DFT results

With LDA (VWN), we obtain for the Al3Lu(0001) surface (space group P6_3/mmc, No. 194) (9.2 Å film) an average DOS within approximately ±0.2 eV of the Fermi level of 0.685 states/eV per atom. Calculations on the NiCoFe2B2(110) surface (space group Fmm2, No. 42) (7.1 Å film) with r²SCAN yield an average DOS within approximately ±0.2 eV of the Fermi level of 0.547 states/eV per atom, a near-EF spin polarization of -42.03 % and a highest spin moment of any atom of 2.839 μ_B. With GGA-PBEsol, we obtain for the (001) surface of Ta (space group Im-3m) (16.4 Å film) an average DOS within approximately ±0.2 eV of the Fermi level of 1.132 states/eV per atom. With MS2, we obtain for the NbTa2C3(010) surface (space group Immm, No. 71) (9.0 Å film) an average DOS within approximately ±0.2 eV of the Fermi level of 0.323 states/eV per atom. Calculations on the (11-20) surface of MoSi3C4 (space group P3m1) (4.6 Å film) with GGA-PBEsol yield an average DOS within approximately ±0.2 eV of the Fermi level of 0.289 states/eV per atom. With GGA-PBE, we obtain for the Sn4As3(10-11) surface (space group R-3m, No. 166) (3.5 Å film) (remark: doubtful) an average DOS within approximately ±0.2 eV of the Fermi level of 0.353 states/eV per atom. Calculations on the Al2InCaAs(11-20) surface (space group P3m1, No. 156) (8.8 Å film) with GGA-PBE (remark: doubtful) yield an average DOS within approximately ±0.2 eV of the Fermi level of 0.335 states/eV per atom. Calculations on the Ni2GeSi(110) surface (space group Pmm2, No. 25) (6.9 Å film) with PW91 yield an average DOS within approximately ±0.2 eV of the Fermi level of 0.370 states/eV per atom.